Computed values

r2SCAN meta-GGA gives N_O in Dy2O3 (Ia-3) a net atomic charge of N from Bader analysis, defect charge state +4 of 0.08 e.
r2SCAN meta-GGA predicts that N_i in MgO2Zn (Pmc2_1) (ordered alloy) has a net atomic charge of N from Bader analysis, defect charge state +3 of 0.40 e, a net atomic charge of N from Bader analysis, defect charge state +1 of -0.22 e, a net atomic charge of N from Bader analysis, defect charge state 0 of -0.57 e and a net atomic charge of N from Bader analysis, defect charge state -1 of -1.09 e.